DFT results

Within PET-MAD-S 1.6 (machine-learned potential), PtSeSr2 in #123 is found to have an energy of formation of -1.5 eV per atom.
Al2Hg in #225 was studied in SOGGA, where its energy of formation equals 0.1 eV per atom.
Cl3HHg in #2 was studied in r2SCAN+D3(BJ), where its energy of formation equals -0.7 eV per atom.
As5Ga8Sb3 in #160 was studied in r2SCAN+D3(BJ)-ATM (remark: doubtful: it includes the strain energy of another functional's geometry), where its energy of formation equals -0.3 eV per atom.
Within SevenNet-l3i5+D3(BJ) (machine-learned potential), AgCl5Cs2FTl in #107 is found to have an energy of formation of -1.5 eV per atom.
Within PBEsol, Al2CuNiPt2Ti2 in #115 is found to have an energy of formation of -0.8 eV per atom.
IrMg3Sc4 in #123 was studied in r²SCAN, where its energy of formation equals -0.3 eV per atom.
AlCuNi in #44 was studied in r²SCAN, where its energy of formation equals -0.3 eV per atom.
GaAlPN in Pmm2 was studied in PBEsol, where its energy of formation equals -0.5 eV per atom.
Within vdW-DF3-opt1, AgAuLaPd in #47 is found to have an energy of formation of -0.5 eV per atom.
Ce2Co3FeP4 in #21 was studied in r²SCAN (remark: doubtful), where its energy of formation equals -1.0 eV per atom.
CdHgZn4S4Se2 in Cm was studied in LDA (remark: doubtful: it includes the strain energy of another functional's geometry), where its energy of formation equals -0.7 eV per atom.
GaHfLiPd in #216 was studied in r²SCAN, where its energy of formation equals -0.6 eV per atom.
Within LDA, CoPt5 in #189 (remark: doubtful: it includes the strain energy of another functional's geometry) is found to have an energy of formation of 0.1 eV per atom.
F6HgSi in #148 was studied in r2SCAN+D4+SOC, where its energy of formation equals -2.8 eV per atom.
Within r2SCAN+D3(BJ)-ATM, HgMgS3Zn in #44 is found to have an energy of formation of -1.0 eV per atom.